Simulation summary

A surface Cu atom (bonded to H and 8 Cu; level with the adsorbate-free surface's top heavy atom; one of 6 alike) beside the adsorbed product of the step H2 → H* + H* (H2 dissociates at a bond to H) on bare Cu(100) (coverage 0.99 per nm²) was studied in r2SCAN+rVV10 (remark: the product may have lower forms), where its Cu–H bond length equals 1.87 Å, its Cu-Cu bond length (min) equals 2.49 Å and its longest Cu–Cu bond length equals 2.53 Å.